First-principles data

MgTiO2 (C2/m) was studied in r2SCAN+U, where its D_calc equals 4.39 g cm⁻³ and its energy above the lowest-energy combination of other phases equals 91 meV/atom.

Within Meep, on r2SCAN, NaBaNb2O6 (Fm-3m) (gap: HSE06, wavelength: 222, period: 90, width: 27, height: 134) is found to have a WGP extinction ratio at λ = 222 nm of 30.2 dB and a WGP transmittance T at λ = 222 nm of 45 %.

Within DFT-r2SCAN, Rh₂Ir (I4₁/amd) is found to have an avg. imaginary dielectric constant from band-to-band transitions (800–2500 nm) of 63.8, an average C_abs/V of a small sphere in water (λ = 700–1350 nm) of 1.6 μm² per μm³ and an average C_abs/V of a small sphere in water (λ = 400–700 nm) of 6.3 μm² per μm³.

Within DFT-r2SCAN, the (211) surface plane of TlSr₂LaO₄ (P4/mmm) (remark: perhaps lowered by a distortion) is found to have a γ_surf of 0.21 J/m².

K₃InP₂ (Ibam) (bands: hse06, direction: fastest, kelvin: 300, field: 100, length: 50, mass: 0.28) was studied in ensemble Monte Carlo (on r2SCAN's valleys corrected by HSE06, with an input set by hand) (remark: with an input chosen by hand), where its average electron velocity over the first 50 nm at 100 kV/cm equals 0.92 10⁷ cm/s and its electron drift mobility in the field direction from Monte Carlo simulation equals 110 cm2/V·s.

K₂RuSnH₆ (Fm-3m) was studied in DFT-r2SCAN, where its modulus of rigidity equals 36 GPa and its elastic modulus (E) equals 87 GPa.

Within r2SCAN+U, Ni₄Nb₂O₉ (P3c1) is found to have a modulus of rigidity of 79 GPa and an elastic modulus (E) of 208 GPa.

CsRbIn₂O₃ (P2₁3) was studied in DFT-r2SCAN, where its pressure derivative of the average refractive index (dn/dP) equals -4.90 10⁻³ per GPa, its largest stress-optical coefficient equals 19.11 per TPa, its max. AOFM for longitudinal acoustic waves equals 7.64 10⁻¹⁵ s³/kg and its Brillouin figure (n⁷p²/ρv)_max equals 7.0 10⁻⁹ m² s/kg.

Be₃P₂ (P2₁3) (carriers: electrons) was studied in full matrix elements in PBEsol, on HSE06's bands, where its full-matrix-element electron mobility equals 21 cm2/V·s.

InNb₂O₆ (P4₂/mnm) was studied in DFT-r2SCAN, where its √⟨v_F²⟩ equals 1.26 10⁵ m/s.

Zn3CoS4 (P-43m) was studied in DFT-HSE06, where its calculated min. direct gap equals 3.45 eV.

Within DFT-HSE06, BiCdTeI₃ (P3m1) is found to have a calculated min. direct gap of 2.30 eV.

The (10-10) surface plane of wurtzite ZnTe was studied in DFT-r2SCAN, where its γ_surf equals 0.28 J/m². Experimentally, ZnTe (F-43m) has a surface energy of 0.56 J/m² ((110) face, fracture energy, fracture experiments).

GdNiO₂ (C2/m) was studied in r2SCAN+U, where its largest atom-resolved magnetic moment equals 6.85 μB, its saturation magnetization equals 0.00 T and its magnetic energy difference ΔE = E_other − EFM (lowest-energy other order) equals -7 meV per magnetic atom.

Within r2SCAN+rVV10, the (311) surface plane of Zr₃Ag (Pm-3m) is found to have a γ_surf of 1.92 J/m².

Within strained cells' levels (r2SCAN, without spin-orbit coupling), 2H-SiC (P6₃mc) (temperature: 300, bands: hse06, carriers: holes, doping: 19) is found to have a hole deformation potential of 4.6 eV.